Crystal; Symmetry; Method; Remark; Result
Rh2B; Pnma; r2SCAN+rVV10//rev-vdW-DF2; not checked against measurements; formation energy from the elements -0.23 eV atom⁻¹
WI2; Cmce; optB88-vdW//rev-vdW-DF2; not checked against measurements; formation energy from the elements (from solid W and I₂ gas) -0.49 eV atom⁻¹